Simulation summary

Q: What does r²SCAN+rVV10 give for the reaction HfI* + F* + HI(g) → HfI2* + HF(g) at a top Hf atom (originally bonded to 6 F) on amorphous HfF4 (1.39 nm² cell) (remark: not checked against measurements; one site of one small amorphous model)?
A: The reaction energy ΔE for taking up the ligand is 0.45 eV.

Q: What does rev-vdW-DF2//r²SCAN+rVV10 give for the etch step (*Ge)2(*GeH)SiF + HF(g) + H2O(g) → (*Ge)(*GeH)SiF2 + *GeH + H2O(g) (HF breaking the Si-Ge back bond, with H2O as the proton's relay; Ge in place of three of the site's Si neighbours) on mono-H-terminated Si(100)-(2×1) (one H bonded to each dimer atom) (1.18 nm² cell) (remark: r2SCAN+rVV10 missed its lab check on barriers; a higher saddle may lie on the way; the saddle covers only a later part of the step; the saddle covers only part of the step)?
A: The reverse activation barrier relative to the adsorbed products is 1.16 eV.

Task: estimate the LAK on r²SCAN geometries result for an O atom (bonded to 1 In and 2 Ga; 3.36 Å from the defect) at interstitial H (charge -1; as a hydroxyl; nearest metals Ga at 2.3 Å, In at 2.6 Å, Zn at 3.0 Å, Ga at 3.1 Å and In at 3.1 Å) in amorphous InGaZnO4 with a low mass density of 4.75 g cm⁻³ (remark: such values missed their lab check; a learned potential made the glass; metals trap two of the electrons, and in HSE06 such forms are almost never as stable as charge +1).
Answer: ¹⁷O quadrupolar coupling constant C_Q 4.87 MHz

Task: estimate the rev-vdW-DF2//r²SCAN+rVV10 result for the reaction MoO2Cl2 → MoOCl2* + O* at a full inhibitor layer of butanal (bound by butanal → C4H7O* + ½ H2; 5.9 per nm²), less one molecule per cell, on bare Mo(110) slab (1.54 nm² cell) (remark: not checked against measurements; the inhibitors move aside, over an unknown barrier).
Answer: reaction energy with the products still adsorbed, referenced to the separated reactants -2.77 eV

Q: What does HSE give for the C–Mg complex (C_O–Mg_Hf) in ferroelectric orthorhombic HfO2 (in its lowest form at each charge) (remark: not checked against measurements)?
A: The ΔE_form at ε_vol = -1.5% (hydrostatic), q = +2, EF at VBM is 81 meV, the ΔE_form at ε_vol = +1.5% (hydrostatic), q = +2, EF at VBM is -100 meV, the ΔE_form (-2% biaxial strain, (001) plane, q = +2, EF at VBM) is 133 meV, the ΔE_form (+2% biaxial strain, (001) plane, q = +2, EF at VBM) is -195 meV, the ΔEf (q = +2, EF = E_VBM) at -1% strain under uniaxial stress along [100] is 26 meV and the ΔEf (q = +2, EF = E_VBM) at +1% strain under uniaxial stress along [100] is -31 meV.

Task: estimate the r²SCAN+rVV10 result for polar orthorhombic (Pca21) HfO2 with Ba on 3.12% of the cation sites and compensating vacancies on 1.56% of the O sites ((001) film at -1% biaxial strain, one quasi-random Hf31BaO63 cell, uniform polarization reversal with the polar and spacer layers swapping roles) (remark: this method missed its lab check; real films switch at far lower fields).
Answer: Ec,int from the path's maximum slope, forward direction 16.8 MV/cm and intrinsic Ec from the steepest slope of the path (backward) 14.8 MV/cm

Q: What does LDA give for polar orthorhombic (Pca21) HfO2 with Al on 6.25% of the cation sites and F on 3.12% of the anion sites (stress-free, one quasi-random Hf30Al2O62F2 cell) (remark: not checked against measurements)?
A: The calculated band gap Eg (counting any defect levels) is 4.3 eV.

Task: estimate the optB88-vdW//r²SCAN+rVV10 result for an inhibitor layer of aniline (bound by aniline → C6H6N* + H*, opening a bond of the surface) on dried non-crystalline SiO2 featuring exposed, strained Si sites and free OH groups at an areal density of 1.4 nm⁻² (1.45 nm² cell) (remark: r2SCAN+rVV10 missed its lab check on layers' densities and losses; one patch of a glass that a learned potential made; sensitive to the site; the slab has a lower form).
Answer: ΔE per molecule added, θ = 0 → 0.7 nm⁻² -2.59 eV

Task: estimate the ωB97M-V//ωB97X-D3(BJ) result for the gas-phase ligand exchange MoF6 + Zn(C2H5)2 → Mo(C2H5)F5 + Zn(C2H5)F (remark: not checked against measurements).
Answer: reaction enthalpy ΔHr (298 K) -17.0 kJ mol⁻¹, ΔG_rxn (100 °C, 1 bar) -21.9 kJ mol⁻¹, ΔG_rxn (200 °C, 1 bar) -23.6 kJ mol⁻¹, ΔG_rxn (300 °C, 1 bar) -25.3 kJ mol⁻¹ and ΔG_rxn (400 °C, 1 bar) -27.1 kJ mol⁻¹

Task: estimate the GGA-PBEsol result for wurtzite AlN with 12.5% Ca and 12.5% Ge on the cation sublattice (stress-free, one quasi-random Al36Ca6Ge6N48 cell).
Answer: longitudinal wave velocity along the c axis at constant electric displacement 9.34 km/s

Task: estimate the r²SCAN result for a Ga atom (neighbours O at 1.83, 1.88, 1.91, 1.92 and 2.09 Å; nearest metal Ga at 2.80 Å; 4.61 Å from the defect) at an O vacancy (charge +1; the missing O was bonded to 3 Ga; nearest metals Ga at 1.9 Å, Ga at 2.3 Å, Ga at 2.5 Å, Ga at 2.7 Å and Ga at 2.9 Å) in amorphous Ga2O3 (a-Ga2O3) (remark: a learned potential made the glass; the structure isn't a minimum in HSE06; this form is never the stable one in HSE06).
Answer: integrated s spin density within the atom's PAW sphere 0.006 electrons, p-electron spin moment of the atom within its PAW sphere 0.006 electrons and d component of the site-projected spin magnetisation (PAW sphere) 0.001 electrons

Task: estimate the r²SCAN+rVV10 result for a surface Ti atom (bonded to 5 O, and to O of the adsorbate; 1.6 Å below the adsorbate-free surface's top heavy atom) beside intact adsorbed iPrOH on hydroxylated (001) face of anatase-phase TiO2 bearing 4.7 terminal OH groups per square nanometer (coverage 0.78 per nm²) (remark: the real surface's full reconstruction is left out).
Answer: shortest Ti–O bond length 1.82 Å, distance from Ti to its farthest bonded O neighbor 1.99 Å and titanium–oxygen bond distance to the adsorbate 2.16 Å

Task: estimate the r²SCAN result for the Σ3 [1-10] (44-5)/(-2-27) asymmetric tilt boundary in CsCl-type NiAl.
Answer: largest interstitial site radius, taken to the nearest atomic centre rather than the atom's surface 2.00 Å

Q: What does PBEsol ΔSCF on r²SCAN+rVV10 geometries give for an N atom (in C9H17N2O3Zr; bonded to 2 C and Zr, and to Zr of the surface; one of 2 alike) of the adsorbed product of the step O-Zr(C5H5)(NMe2)2* + O3 → O-Zr(NMe2)2(C5H5O3)* (earlier: ZrCp(NMe2)3 binds at O-H and loses NMe2 as HNMe2) on hydroxylated monoclinic ZrO2(-111), with 4.5 bridging OH per nm² (coverage 0.75 per nm²) (remark: not checked against measurements; the product may have lower forms)?
A: The N 1s core-level shift relative to N bonded to 2 C and Zr in gas-phase ZrCp(NMe2)3 is -0.38 eV.

Task: estimate the optB88-vdW//r²SCAN+rVV10 result for the reaction Ta(NtBu)(NMe2)3 → Ta(NtBu)(NMe2)2* + NMe2* (Ta(NtBu)(NMe2)3 = (tert-butylimido)tris(dimethylamido)tantalum) on bare W(110) (1.13 nm² cell) (remark: not checked against measurements).
Answer: reaction energy with the products still adsorbed, referenced to the separated reactants -4.26 eV

Q: What does ωB97M-V/SMD//B3LYP-D4 give for the first intermediate in the aqueous cleavage of the Si-N bond of SiH(NH2)2-NHSiH3 (a cluster model of hydrogen-rich nitride or polysilazane) by acid hydrolysis with H3O⁺ (3 further explicit waters, etchant at 1 mol/L, associative path; at this point: adduct)?
A: The Si(central)–N(leaving) Wiberg index is 0.78, the net atomic charge of the silicon centre from intrinsic atomic orbitals is 1.50 e, the leaving N atom charge (IAO) is -1.19 e and the Wiberg index of the Si–O bond just formed is 0.41.

Q: What does r²SCAN give for H segregated to the coincidence interface between Ru(0001) and N-terminated wurtzite AlN(000-1) (one solute atom per 0.76 nm², matched at 4:3 surface cells, rotated by 30°, AlN strained by 0.5% and 0.5%) (remark: not checked against measurements; an idealized interface, with no sites tried inside the AlN)?
A: The E_seg at the most stable segregation site, relative to an interstitial site in bulk Ru (negative if bound) is -0.07 eV.

Task: estimate the PBEsol + Landauer transport result for N segregated to the Σ7 (21-30)[0001] symmetric tilt GB in hexagonal close-packed Ru (interstitial, 1.64 solute atoms per nm²) (remark: the same calculation in r2SCAN missed its lab check on pure metals' clean boundaries).
Answer: excess specific resistance relative to the clean boundary 0.098 fΩ m², specific resistance 0.678 fΩ m², mean electron reflectivity 49.7 % and area-normalized Landauer conductance 0.7334 ×10¹⁵ S/m²

Task: estimate the RPBE//rev-vdW-DF2 result for the elementary step W(C6H6)* → W* + C6H6* on the Si-terminated (112) surface of the tetragonal polymorph of WSi2 (remark: this method puts whole depositions too far uphill).
Answer: reaction energy for separately adsorbed reactants and products 1.73 eV

Q: What does ωB97M-V//ωB97X-D3(BJ) give for the gas-phase dissociation SnH2(tBu)⁺ → SnH2⁺ (as loosely held pieces) + tBu (remark: not checked against measurements)?
A: The dissociation energy D_0 is 2.21 eV.

Task: estimate the RPBE result for Si substituting for Co at the coincidence interface of B20 CoSi(001) with Ta-terminated WC-type TaN(0001) (one antisite atom per 1.54 nm², matched at 8:21 surface cells, rotated by 0°, TaN strained by -0.5% and -1.5%) (remark: the same calculation in r2SCAN missed its lab check; an idealized interface, with no sites tried inside the TaN; the interface was relaxed in a higher electronic state; the host has moments that may be an artifact; the conductor would break within itself first).
Answer: Rice–Wang strengthening energy per antisite atom on the CoSi fracture surface (positive if strengthening, negative if embrittling) -0.65 eV

Task: estimate the harmonic transition-state theory on rev-vdW-DF2 result for scission of surface-bound Al(CH3)2F into surface-bound Al(CH3)F and CH3 on the Al/Rh termination of RhAl(110) (remark: this method missed its lab check on barriers).
Answer: 200 °C forward rate constant, log10(k/s⁻¹) 12.9, 300 °C forward rate constant, log10(k/s⁻¹) 12.9, 400 °C forward rate constant, log10(k/s⁻¹) 12.9, log10 of the reverse rate coefficient in s⁻¹ per surface site at 300 °C, for unit coverages of the reacting species 11.0 and log₁₀ of the surface reaction probability per collision from the gas phase at 300 °C 0.0

Q: What does ωB97M-V/SMD//B3LYP-D4 give for aqueous-phase scission of the silicon–germanium bond in SiH(OH)2-GeH3 (a molecular model for SiGe) by the F⁻ ion (3 further explicit waters, etchant at 1 mol/L, associative path) (remark: this method missed its lab check; the change with temperature is unreliable; ωB97M-V's barriers for Ge and SiGe are far above those from measured etch rates)?
A: The free energy of activation ΔG_act (80 °C, max. rise from reactants or any prior minimum) is 50.7 kJ mol⁻¹ and the log10 of the pseudo-first-order Eyring rate constant per bond in s⁻¹ at 80 °C and 1 mol/L etchant is 5.4.

Q: What does r²SCAN + T-matrix and Boltzmann transport give for a Mo atom occupying an Al lattice site (Mo_Al) in α-Al2O3 (#167) (neutral, 3 unpaired electrons, 1e20 defects/cm³) (remark: this method missed its lab check; leaves out scattering by the defect's spin or reorientation)?
A: The average mass-only phonon-defect scattering rate at 2 THz is 0.58 ns⁻¹, the average mass-only phonon-defect scattering rate at 3 THz is 4.5 ns⁻¹, the average mass-only phonon-defect scattering rate at 4 THz is 29 ns⁻¹, the average mass-only phonon-defect scattering rate at 6 THz is 210 ns⁻¹, the average mass-only phonon-defect scattering rate at 8 THz is 84 ns⁻¹ and the average mass-only phonon-defect scattering rate at 12 THz is 42 ns⁻¹.